Simulation summary

Crystal & Space group & System & Theory & Work function Φ [eV] \\
\hline
ScAuIn & P-6m2 & (11-20) surface, 11.6 Å film & PBEsol & 4.27 \\